Calculated properties

| crystal | symmetry | system | functional | result |
|---|---|---|---|---|
| CaRuZn | C2/m | - | HISS | mean density of states in a window of roughly ±0.4 eV centred on EF 0.407 states/eV per atom |
| Mg2Cd2S3Se | Pmmm | - | DFT (LDA) | mean density of states in a window of roughly ±0.4 eV centred on EF 0.143 states/eV per atom; polycrystalline shear modulus in the Voigt-Reuss-Hill approximation 45.87 GPa; isotropic Young's modulus in the Voigt–Reuss–Hill (VRH) scheme 116.4 GPa; maximum zone-centre phonon frequency ω_max of the modelled cell 279.9 cm-1; ν_VRH 0.269; longitudinal sound speed in the polycrystalline material 5.452 km/s |
| Mg2Pd3Sn2 | R3m | Ag substitutional on Pd (Ag_{Pd}) (site 2 of 3), 1 of 12 replaced | HSE12s | mean density of states in a window of roughly ±0.4 eV centred on EF 0.322 states/eV per atom |
| CsCl-type YbPd | - | neutral vacancy on the Yb sublattice (V_{Yb}), periodic cell with 32 atoms | TASK | mean density of states in a window of roughly ±0.4 eV centred on EF 0.353 states/eV per atom |